Computed values

Compound & Space group & Method & Result \\
\hline
trigonal AcNiRhO6 & P312, No. 149 & r2SCAN+U & electron density of states mass 11 m_e; effective density of conduction states at 300 K 9.1e+20 per cm³; distance to the next conduction band of its spin 0.00 eV; hole mass 8.1 m_e; hole density of states mass 9.8 m_e; effective density of valence states at 300 K 7.7e+20 per cm³ \\
monoclinic La4BiSb2As & P2/m, No. 10 & r2SCAN+rVV10 & mean Bader basin volume (La) 24.3 Å³; mean Bader basin volume (Bi) 45.0 Å³; mean Bader basin volume (Sb) 44.7 Å³; mean Bader basin volume (As) 39.0 Å³ \\